DFT results

| Formula | Case | Method | Remark | C 1s BE (vs. E_vac of the adsorbate-free surface, one-point calibration to experiment) [eV] |
|---|---|---|---|---|
| OH-terminated α-cristobalite SiO2(101) bearing 4.9 single Si–OH groups per square nanometer | C atom (in C4H10Al; bonded to 2 H, C and Al; C-C 1.54 Å, C-Al 1.97 Å) of the adsorbed product of the step O-H* + AlEt3 → O-AlEt2* + C2H6, surface coverage 0.61 nm⁻² | PBEsol ΔSCF on r2SCAN+rVV10 geometries | its lab check passed, but had no case like this; the product may have lower forms | 289.08 |